Calculated properties

At the rev-vdW-DF2 level, the band of the O-H stretch of OH bonded to Ta (3 modes per cell) at the reacting site before the step Ta-O-H* + HfCl4 → Ta-O-HfCl3* + HCl (earlier: TaCl5 binds at O-H and loses Cl as HCl, then H2O replaces the grafted group's Cl with OH, releasing HCl (four times)) on OH-terminated α-cristobalite SiO2(101) with 4.9 single Si-OH groups per nm² (computational cell 1.6 nm² in area) (remark: such values missed their lab check in r2SCAN+rVV10) shows a harmonic wavenumber (intensity-weighted mean) of 3697 cm-1.

At the rev-vdW-DF2 level, the band of the skeletal bend at N bonded to two C and Si (mixed with the motion of the slab's own bonds; one mode per cell) at the reacting site after the step HfCp(NMe2)3 → Hf(C5H5)(NMe2)2* + NMe2* on clean Si(100)-p(2×2) with buckled dimers (computational cell 1.2 nm² in area) (remark: the product may have lower forms) shows a harmonic wavenumber of 379 cm-1.